r2SCAN predicts that Ba2CuAu3 in #69 has a Fermi-level DOS projected onto Ba 5d orbitals (per eV per Ba atom) of 0.41, a Fermi-level DOS projected onto Cu 3d orbitals (per eV per Cu atom) of 0.054 and a Fermi-level DOS projected onto Au 5d orbitals (per eV per Au atom) of 0.036. r2SCAN gives LiCe2NiS5 in #36 a Fermi-level DOS projected onto Ce 5d orbitals (per eV per Ce atom) of 0.044, a Fermi-level DOS projected onto Ce 4f orbitals (per eV per Ce atom) of 2.85, a Fermi-level DOS projected onto Ni 3d orbitals (per eV per Ni atom) of 0.37 and a Fermi-level DOS projected onto S 3p orbitals (per eV per S atom) of 0.13. r2SCAN gives Pd in #166 a Fermi-level DOS projected onto Pd 4d orbitals (per eV per Pd atom) of 1.20. r2SCAN gives Pd2Pt3Zn3 in #71 a Fermi-level DOS projected onto Pd 4d orbitals (per eV per Pd atom) of 0.47, a Fermi-level DOS projected onto Pt 5d orbitals (per eV per Pt atom) of 0.38 and a Fermi-level DOS projected onto Zn 3d orbitals (per eV per Zn atom) of 0.008. r2SCAN gives CaMgZnGa2 in #119 a Fermi-level DOS projected onto Ca 3d orbitals (per eV per Ca atom) of 0.40, a Fermi-level DOS projected onto Zn 3d orbitals (per eV per Zn atom) of 0.015, a Fermi-level DOS projected onto Ga 4s orbitals (per eV per Ga atom) of 0.032 and a Fermi-level DOS projected onto Ga 4p orbitals (per eV per Ga atom) of 0.72. r2SCAN gives YAu3Si2 in #12 a Fermi-level DOS projected onto Y 4d orbitals (per eV per Y atom) of 0.48, a Fermi-level DOS projected onto Au 5d orbitals (per eV per Au atom) of 0.11 and a Fermi-level DOS projected onto Si 3p orbitals (per eV per Si atom) of 0.40. r2SCAN predicts that YCo2P2 in #164 has a Fermi-level DOS projected onto Y 4d orbitals (per eV per Y atom) of 0.37, a Fermi-level DOS projected onto Co 3d orbitals (per eV per Co atom) of 0.97 and a Fermi-level DOS projected onto P 3p orbitals (per eV per P atom) of 0.27. r2SCAN predicts that Y6Ag2S in #14 has a Fermi-level DOS projected onto Y 4d orbitals (per eV per Y atom) of 0.95, a Fermi-level DOS projected onto Ag 4d orbitals (per eV per Ag atom) of 0.049 and a Fermi-level DOS projected onto S 3p orbitals (per eV per S atom) of 0.032.